First-principles data

When a neutral Zr vacancy (V_Zr) in ordered Zr0.5Ti0.5S2 [P-3m1] (supercell size: 24 atoms, reference: pure elements) is calculated with PET-OMat-S (machine-learned potential) (remark: doubtful: it includes the strain energy of another functional's geometry), the defect formation energy is 8.46 eV.
When a neutral P vacancy (V_P) (site 1 of 5) in ordered In0.8Ga0.2P [Cm] (supercell size: 30 atoms, reference: pure elements) is calculated with DFT (LDA) (remark: doubtful: it includes the strain energy of another functional's geometry), the defect formation energy is 2.38 eV.
When a neutral Cu-on-Pt antisite (Cu_Pt) in CoPtCu6 [P4/mmm] (supercell size: 32 atoms, reference: pure elements) is calculated with DFT-PBE, the defect formation energy is 0.48 eV.
When a neutral Pd-on-Ta antisite (Pd_Ta) in Ta2PdSe6 [C2/m] (supercell size: 27 atoms, reference: pure elements) is calculated with rev-vdW-DF2, the defect formation energy is 3.07 eV.
We ran PET-OMat-S+D3(BJ) (machine-learned potential) on a neutral Sb vacancy (V_Sb) (next to 2 S, 3 Se and 1 Te) in a sheet of ordered Sb2S0.5SeTe1.5 (supercell size: 20 atoms, reference: pure elements) and found that its defect formation energy is 1.76 eV.
We ran PET-OMat-S+D3(BJ) (machine-learned potential) on a neutral Sn vacancy (V_Sn) in Ba3ZrSn2O9 [P-3m1] (supercell size: 45 atoms, reference: pure elements) and found that its defect formation energy is 10.90 eV.
When a neutral Cd-on-Zn antisite (Cd_Zn) (site 1 of 2) in ordered Mg0.4Cd0.2Zn0.4O [Cm] (supercell size: 30 atoms, reference: pure elements) is calculated with DFT (LDA) (remark: doubtful: it includes the strain energy of another functional's geometry), the defect formation energy is 1.04 eV.
When a neutral Al-on-Co antisite (Al_Co) in cobalt aluminum oxide [Fd-3m] (supercell size: 56 atoms, reference: pure elements) is calculated with DFT-PBE (remark: doubtful: it includes the strain energy of another functional's geometry), the defect formation energy is -3.77 eV.